Computed values

DFT-LDA predicts that zinc-blende AlP (space group F-43m) (+2% uniaxial strain along [111]) has a theoretical energy gap of 1.40 eV. As measured, unstrained AlP (F-43m) has a band gap of 2.5 eV (300 K).
GW (G₀W₀@PBE) gives zinc-blende GaAs (space group F-43m) (-1% biaxial strain in the (001) plane) a theoretical energy gap of 1.40 eV. In experiments on unstrained GaAs (cubic, F-43m), the band gap is 1.42 eV (direct).
DFT-LDA gives NaCl-type yttrium arsenide a theoretical energy gap of 0.00 eV.
HSE06@PBE predicts that As1 B2 Sb1 (space group R3m, No. 160) (at 8 GPa) has a theoretical energy gap of 1.16 eV.